compound & space group & case & functional & remark & result \\
\hline
ReFe$_{3}$ & P6$_{3}$/mmc & (0001) face, 4.0-Å-thick slab & PBE & - & electronic density of states near the Fermi level (within about 0.2 eV) 1.296 states/eV per atom; DOS spin polarization near E$_{F}$ -0.42 %; maximum local spin moment 0.918 μB \\
Rh & Fm-3m & (111) surface, 10.9 Å film & r²SCAN & - & electronic density of states near the Fermi level (within about 0.2 eV) 1.473 states/eV per atom \\
Ir2Cu & I4/mcm & (101) surface, 5.3 Å film & PBEsol & - & electronic density of states near the Fermi level (within about 0.2 eV) 1.226 states/eV per atom \\
RuPt & Pmn2$_{1}$ & (100) face, 6.8-Å-thick slab & PBEsol & - & electronic density of states near the Fermi level (within about 0.2 eV) 1.477 states/eV per atom \\
PdAl$_{2}$ & Fm$\bar{3}$m & (111) face, 10.3-Å-thick slab & PBE & doubtful & electronic density of states near the Fermi level (within about 0.2 eV) 0.479 states/eV per atom \\
AlCu & Pmmn & (001) face, 15.5-Å-thick slab & r²SCAN & - & electronic density of states near the Fermi level (within about 0.2 eV) 0.331 states/eV per atom \\
dicalcium cuprate & - & (001)-oriented film, with a thickness of about 12 Å & PBEsol & doubtful & electronic density of states near the Fermi level (within about 0.2 eV) 0.113 states/eV per atom \\
TiSnS$_{4}$ & P2/m & 2D form, 1-layer & vdW-DF-cx & - & electronic density of states near the Fermi level (within about 0.2 eV) 0.180 states/eV per atom \\
EuMg$_{2}$Bi$_{2}$ & P$\bar{3}$m1 & (0001) face, 7.6-Å-thick slab & PBEsol & - & electronic density of states near the Fermi level (within about 0.2 eV) 1.019 states/eV per atom; DOS spin polarization near E$_{F}$ 98.12 %; maximum local spin moment 6.633 μB \\
CoAgAl$_{2}$ & P4/mmm & - & PBEsol & - & electronic density of states near the Fermi level (within about 0.2 eV) 0.346 states/eV per atom; average electron speed at the Fermi level 6.424 10⁵ m/s; DOS spin polarization near E$_{F}$ 6.04 %; Hill shear modulus 61.08 GPa; Young's modulus E in the Hill approximation 159.5 GPa; elastic modulus C$_{11}$ 237.2 GPa \\
TaNbC2 & P-6m2 & (11-20) surface, 3.7 Å film & RPBE & - & electronic density of states near the Fermi level (within about 0.2 eV) 0.283 states/eV per atom \\
ordered Hf$_{0.5}$Zr$_{0.5}$Si & P2$_{1}$/m & - & PBE & - & electronic density of states near the Fermi level (within about 0.2 eV) 0.254 states/eV per atom \\